Calculations on the band of the bend of OH bonded to Mo and Si (one mode per cell) at the reacting site after the step O-MoOCl3* + H → O-MoOCl2* + HCl (earlier: MoOCl4 binds at O-H and loses Cl as HCl) on α-cristobalite SiO2(101) slab bearing 4.9 single silanols (≡Si-OH) per square nanometer of surface (lateral cell size 1.6 nm²) with r2SCAN+rVV10 (remark: not checked against measurements; the product may have lower forms) yield an infrared band strength per cell for out-of-plane polarisation of 100 km/mol.